Calculated properties

DFT-HSE06 gives In<sub>2</sub>MgSc<sub>3</sub> [P4/mmm] a heat of formation of -0.4 eV per atom.

DFT (LDA) predicts that Pt<sub>2</sub>PbSrBa<sub>2</sub>O<sub>6</sub> [Cm] (remark: doubtful: it includes the strain energy of another functional's geometry) has a heat of formation of -2.0 eV per atom.

AM05 gives Al<sub>9</sub>RuMo<sub>2</sub> [P312] a heat of formation of -0.2 eV per atom.

r2SCAN+rVV10 gives LaAg<sub>5</sub>Ba<sub>2</sub>Se<sub>5</sub>S [Cm] a heat of formation of -1.2 eV per atom.